At the DFT (r2SCAN) level, Pb3SSe3Sn (Pmm2) shows an E_f of -0.61 eV atom⁻¹.
At the DFT (r2SCAN) level, Co4LuY3 (Cm) (at 7.5 GPa) shows a length of lattice vector a of 7.850 Å, a cell length b of 7.468 Å, a lattice parameter c of 5.313 Å, a mass density of 7.772 g/cc, a mean distance to the closest neighbouring atom of 2.502 Å and a shortest center-to-vertex distance in the Co coordination polyhedron of 2.197 Å.